When the point defect Pt_Si in 4H-carborundum (4H polytype, hexagonal silicon site, q = -1, 3 unpaired spins) is calculated with HSE06 (partly with r2SCAN force constants) + T-matrix (remark: not checked against measurements; the defect's scattering is probably a little low; a weak resonance can come from the cell's size; leaves out scattering by the defect's spin or reorientation; from a small supercell, whose images affect the defect strongly), the resonant phonon-scattering frequency is 3.1 THz. We ran PBEsol (partly with r2SCAN force constants) + T-matrix on the point defect Mo_C in cubic diamond (carbon) (net charge: +1, unpaired electrons: 1) (remark: not checked against measurements; leaves out scattering by the defect's spin or reorientation; rough, as its electronic state depends on the k-points; sensitive to a small gap between the defect's levels) and found that its resonant phonon-scattering frequency is 2.9 THz.